DFT results

1. non-crystalline In–Ga–Zn oxide with [In]:[Ga]:[Zn] = 3:2:1, In atom (bonded to 5 O; 3.46 Å from the defect) at an O vacancy holding one H (charge +1; as H on metal; the missing O was bonded to 1 In, 1 Ga and 2 Zn; nearest metals In at 2.0 Å, Zn at 2.1 Å, Zn at 2.3 Å, Ga at 2.5 Å and In at 3.6 Å): LAK on r2SCAN geometries (remark: such values missed their lab check, which had only other elements; a learned potential made the glass; includes a lasting rearrangement of the glass) indium-115 quadrupolar coupling C_Q -188 MHz
2. amorphous In-Zn-O with In:Zn = 2:1, In atom (with a share of the trapped electrons; neighbours O at 2.10, 2.12 and 2.21 Å; nearest metal In at 2.85 Å; 2.49 Å from the defect) at interstitial H (charge -1; as a hydroxyl; nearest metals Zn at 2.4 Å, In at 2.5 Å, Zn at 2.6 Å, In at 2.8 Å and In at 3.1 Å): HSE06 on r2SCAN geometries (remark: such values missed their lab check, which had only other elements; a learned potential made the glass; metals trap two of the electrons, and in HSE06 such forms are almost never as stable as charge +1; includes a lasting rearrangement of the glass) indium-115 quadrupolar coupling C_Q -322 MHz, asymmetry parameter η of the electric field gradient tensor 0.15
3. amorphous In-Ga oxide (In:Ga = 1:2), In atom (bonded to 5 O at 2.04 to 2.25 Å), defect-free, quenched sample 6: HSE06 on r2SCAN geometries (remark: such values missed their lab check, which had only other elements; a learned potential made the glass) indium-115 quadrupolar coupling C_Q -243 MHz
4. amorphous In-Zn-O with In:Zn = 1:1, In atom (bonded to 6 O; 3.91 Å from the defect) at interstitial H (charge +1; as a hydroxyl; nearest metals Zn at 2.2 Å, In at 2.6 Å, In at 2.7 Å, In at 2.7 Å and In at 2.9 Å): LAK on r2SCAN geometries (remark: such values missed their lab check, which had only other elements; a learned potential made the glass) indium-115 quadrupolar coupling C_Q 274 MHz
5. amorphous In-Ga-O with In:Ga = 2:1, In atom (bonded to 4 O; 3.99 Å from the defect) at an O vacancy (charge +2; the missing O was bonded to 3 In and 1 Ga; nearest metals In at 2.3 Å, Ga at 2.4 Å, In at 2.5 Å, In at 3.2 Å and Ga at 3.5 Å): r²SCAN (remark: such values missed their lab check, which had only other elements; a learned potential made the glass) indium-115 quadrupolar coupling C_Q -208 MHz, asymmetry parameter η of the electric field gradient tensor 0.83
6. non-crystalline In–Ga–Zn oxide with [In]:[Ga]:[Zn] = 3:1:1, In atom (bonded to 6 O at 2.09 to 2.40 Å), defect-free quenched configuration #6: HSE06 on r2SCAN geometries (remark: such values missed their lab check, which had only other elements; a learned potential made the glass) indium-115 quadrupolar coupling C_Q -173 MHz
7. amorphous In-Zn-O with In:Zn = 1:2, In atom (bonded to 4 O; to 5 O without the defect; 2.33 Å from the defect) at an O vacancy (charge +2; the missing O was bonded to 2 In and 2 Zn; nearest metals In at 2.2 Å, Zn at 2.2 Å, In at 2.3 Å, Zn at 2.8 Å and Zn at 3.4 Å): r²SCAN (remark: such values missed their lab check, which had only other elements; a learned potential made the glass) indium-115 quadrupolar coupling C_Q -260 MHz, asymmetry parameter η of the electric field gradient tensor 0.71
8. amorphous In-Zn-O with In:Zn = 5:1, In atom (bonded to 5 O at 2.05 to 2.20 Å), defect-free quenched configuration #3: r²SCAN (remark: such values missed their lab check, which had only other elements; a learned potential made the glass; the sign means little, as η is near 1) indium-115 quadrupolar coupling C_Q -156 MHz, asymmetry parameter η of the electric field gradient tensor 0.98
9. amorphous In-Zn-O with In:Zn = 1:3, In atom (bonded to 5 O; 3.58 Å from the defect) at an O vacancy with one H 3.9 Å away (charge -1; as H on metal; the missing O was bonded to 1 In and 3 Zn; the metals nearest to the vacant site are Zn at 1.5 Å, Zn at 1.7 Å, Zn at 1.8 Å, Zn at 2.6 Å and Zn at 2.9 Å): HSE06 on r2SCAN geometries (remark: such values missed their lab check, which had only other elements; a learned potential made the glass; metals trap two of the electrons, and in HSE06 such forms are almost never as stable as charge +1) indium-115 quadrupolar coupling C_Q -125 MHz
10. non-crystalline In–Ga–Zn oxide with [In]:[Ga]:[Zn] = 2:1:2, In atom (bonded to 6 O; 2.64 Å from the defect) at interstitial H (charge +1; as a hydroxyl; nearest metals Zn at 2.5 Å, In at 2.6 Å, In at 2.7 Å, Zn at 2.9 Å and In at 3.1 Å): HSE06 on r2SCAN geometries (remark: such values missed their lab check, which had only other elements; a learned potential made the glass) indium-115 quadrupolar coupling C_Q 95 MHz
11. non-crystalline In–Ga–Zn oxide with [In]:[Ga]:[Zn] = 3:1:2, In atom (bonded to 5 O and 1 H; to 6 O without the defect; 2.07 Å from the defect) at an O vacancy holding one H (charge -1; as H on metal; the missing O was bonded to 1 In, 1 Ga and 2 Zn; nearest metals Ga at 2.0 Å, Zn at 2.1 Å, Zn at 2.1 Å, In at 2.5 Å and Ga at 3.3 Å): HSE06 on r2SCAN geometries (remark: such values missed their lab check, which had only other elements; a learned potential made the glass; it may ionize in a larger cell; metals trap two of the electrons, and in HSE06 such forms are almost never as stable as charge +1) indium-115 quadrupolar coupling C_Q -174 MHz
12. amorphous In₂O₃, In atom (bonded to 5 O; 3.80 Å from the defect) at an O vacancy holding one H (charge +1; as H on metal; the missing O was bonded to 4 In; nearest metals In at 2.3 Å, In at 2.4 Å, In at 2.5 Å, In at 2.5 Å and In at 3.0 Å): LAK on r2SCAN geometries (remark: such values missed their lab check, which had only other elements; a learned potential made the glass) indium-115 quadrupolar coupling C_Q 186 MHz
13. non-crystalline In–Ga–Zn oxide with [In]:[Ga]:[Zn] = 2:1:3, In atom (bonded to 5 O; 3.20 Å from the defect) at an O vacancy holding two H (charge 0; as two H on metals; the missing O was bonded to 1 Ga and 3 Zn; nearest metals Zn at 1.9 Å, Zn at 2.0 Å, Zn at 2.5 Å, Ga at 3.2 Å and Zn at 3.3 Å): r²SCAN (remark: such values missed their lab check, which had only other elements; a learned potential made the glass; the sign means little, as η is near 1) indium-115 quadrupolar coupling C_Q -127 MHz, asymmetry parameter η of the electric field gradient tensor 0.99
14. non-crystalline In–Ga–Zn oxide with [In]:[Ga]:[Zn] = 10:1:1, In atom (neighbours O at 2.12, 2.14, 2.15, 2.18, 2.30 and 2.33 Å; nearest metal Zn at 2.93 Å; 3.96 Å from the defect) at an O vacancy (charge +2; the missing O was bonded to 4 In; nearest metals In at 2.1 Å, In at 2.2 Å, In at 2.5 Å, In at 2.7 Å and In at 3.0 Å): HSE06 on r2SCAN geometries (remark: such values missed their lab check, which had only other elements; a learned potential made the glass; includes a lasting rearrangement of the glass; the sign means little, as η is near 1) indium-115 quadrupolar coupling C_Q -68 MHz, asymmetry parameter η of the electric field gradient tensor 0.96
15. amorphous In-Ga-Zn oxide (In:Ga:Zn = 1:1:2), In atom (bonded to 5 O; to 6 O without the defect; 2.31 Å from the defect) at an O vacancy (charge +2; the missing O was bonded to 2 In and 2 Zn; nearest metals Zn at 2.3 Å, In at 2.3 Å, In at 2.4 Å, Zn at 2.9 Å and Zn at 3.2 Å): HSE06 on r2SCAN geometries (remark: such values missed their lab check, which had only other elements; a learned potential made the glass; includes a lasting rearrangement of the glass) indium-115 quadrupolar coupling C_Q -318 MHz
16. amorphous In-Ga-O with In:Ga = 3:1, In atom (bonded to 5 O; to 6 O without the defect; 2.58 Å from the defect) at an O vacancy holding one H (charge +1; as H on metal; the missing O was bonded to 3 In and 1 Ga; nearest metals In at 2.0 Å, In at 2.4 Å, Ga at 2.5 Å, In at 2.6 Å and In at 2.8 Å): HSE06 on r2SCAN geometries (remark: such values missed their lab check, which had only other elements; a learned potential made the glass; includes a lasting rearrangement of the glass; the sign means little, as η is near 1) indium-115 quadrupolar coupling C_Q -268 MHz
17. non-crystalline In–Ga–Zn oxide with [In]:[Ga]:[Zn] = 2:3:1, In atom (bonded to 6 O at 2.09 to 2.33 Å), defect-free quenched configuration #8: HSE06 on r2SCAN geometries (remark: such values missed their lab check, which had only other elements; a learned potential made the glass) indium-115 quadrupolar coupling C_Q 131 MHz
18. amorphous In-Zn-O with In:Zn = 1:5, In atom (bonded to 6 O; 3.25 Å from the defect) at interstitial H (charge -1; as H on metal; nearest metals Zn at 1.7 Å, Zn at 1.7 Å, Zn at 2.6 Å, In at 2.6 Å and In at 3.3 Å): LAK on r2SCAN geometries (remark: such values missed their lab check, which had only other elements; a learned potential made the glass; usually not the lowest form at this charge) indium-115 quadrupolar coupling C_Q 132 MHz
19. non-crystalline In–Ga–Zn oxide with [In]:[Ga]:[Zn] = 2:1:1, In atom (bonded to 6 O; 3.32 Å from the defect) at an O vacancy with one H 2.6 Å away (charge -1; as H on metal; the missing O was bonded to 3 In; the metals nearest to the vacant site are In at 1.7 Å, In at 1.8 Å, In at 2.3 Å, In at 3.1 Å and Ga at 3.4 Å): r²SCAN (remark: such values missed their lab check, which had only other elements; a learned potential made the glass; it may ionize in a larger cell; metals trap two of the electrons, and in HSE06 such forms are almost never as stable as charge +1) indium-115 quadrupolar coupling C_Q 221 MHz, asymmetry parameter η of the electric field gradient tensor 0.81
20. non-crystalline In–Ga–Zn oxide with [In]:[Ga]:[Zn] = 5:1:3, In atom (bonded to 5 O; 2.36 Å from the defect) at an O vacancy (charge +2; the missing O was bonded to 2 In and 2 Zn; nearest metals Zn at 1.8 Å, Zn at 2.0 Å, In at 2.4 Å, In at 2.4 Å and Ga at 3.1 Å): r²SCAN (remark: such values missed their lab check, which had only other elements; a learned potential made the glass; includes a lasting rearrangement of the glass) indium-115 quadrupolar coupling C_Q 263 MHz, asymmetry parameter η of the electric field gradient tensor 0.20
21. non-crystalline In–Ga–Zn oxide with [In]:[Ga]:[Zn] = 4:1:1, In atom (bonded to 5 O; 3.47 Å from the defect) at interstitial H (charge -1; as H on metal; nearest metals In at 1.8 Å, In at 3.1 Å, In at 3.4 Å, In at 3.5 Å and In at 3.5 Å): LAK on r2SCAN geometries (remark: such values missed their lab check, which had only other elements; a learned potential made the glass; usually not the lowest form at this charge) indium-115 quadrupolar coupling C_Q 264 MHz
22. amorphous In-Ga oxide (In:Ga = 1:1), In atom (neighbours O at 2.05, 2.10, 2.18, 2.25 and 2.30 Å; nearest metal Ga at 3.29 Å; 3.49 Å from the defect) at an O vacancy (charge +2; the missing O was bonded to 3 Ga; nearest metals Ga at 2.2 Å, Ga at 2.2 Å, Ga at 2.8 Å, Ga at 2.9 Å and Ga at 3.5 Å): r²SCAN (remark: such values missed their lab check, which had only other elements; a learned potential made the glass) indium-115 quadrupolar coupling C_Q 152 MHz, asymmetry parameter η of the electric field gradient tensor 0.40
23. non-crystalline In–Ga–Zn oxide with [In]:[Ga]:[Zn] = 1:4:1, In atom (bonded to 5 O at 2.04 to 2.22 Å), defect-free quenched configuration #3: r²SCAN (remark: such values missed their lab check, which had only other elements; a learned potential made the glass) indium-115 quadrupolar coupling C_Q 128 MHz, asymmetry parameter η of the electric field gradient tensor 0.62
24. amorphous In-Ga-O with In:Ga = 1:5, In atom (bonded to 5 O at 2.07 to 2.16 Å), defect-free quenched configuration #8: r²SCAN (remark: such values missed their lab check, which had only other elements; a learned potential made the glass) indium-115 quadrupolar coupling C_Q 202 MHz, asymmetry parameter η of the electric field gradient tensor 0.57